When NbMoRu (P4/nmm) is calculated with r2SCAN, the optical absorption per unit volume of a small spherical particle in water between 400 and 700 nm is 7.8 μm²/μm³ and the optical absorption per unit volume of a small spherical particle in water between 700 and 1350 nm is 2.6 μm²/μm³.